Computed values

1. orthorhombic ordered HgPbTe₁.₅Se₀.₅ (Fmm2): GGA-PBEsol E_form -0.11 eV per atom
2. orthorhombic Cu₂SiS₃ (Imm2): PBEsol+D3 E_form -0.56 eV per atom